Simulation summary

formula  symmetry  method  energy of formation [eV/atom]
monoclinic VSnSe4  P2/m, no. 10  PBE+D3(BJ)  -0.45